ordered Ta₀.₅Nb₂.₅W(100) surface (I4/mmm, #139), t_film = 4.6 Å
functional: DFT-r2SCAN
⟨dNN⟩: 2.645 Å
slab thickness d between the centres of the outermost atoms: 2.206 Å
shortest interatomic distance: 2.595 Å

Au₂AgInSb(112̄0) surface (P3m1, #156), t_film = 8.6 Å
functional: DFT-r2SCAN
⟨dNN⟩: 2.764 Å
slab thickness d between the centres of the outermost atoms: 6.771 Å
shortest interatomic distance: 2.720 Å